Calculated properties

We ran PBE+D3 on Mg2GeSiN4 in No. 7 and found that its E_form is -1.1 eV atom⁻¹.

We ran PBE+D3(BJ) on SrH4O3 in No. 26 (+0.8% biaxial strain in the (100) plane) and found that its strain-induced change in total energy is 0.100 meV atom⁻¹ and its average in-plane stress (σxx + σyy)/2 (tensile > 0) is 0.629 GPa.

We ran r2SCAN on α-CsSnI3 in Pm-3m and found that its E_form is -1.2 eV atom⁻¹.

When Sn2HfGeN4 in No. 8 is calculated with MACE-MPA-0 (machine-learned potential), the E_form is -0.3 eV atom⁻¹.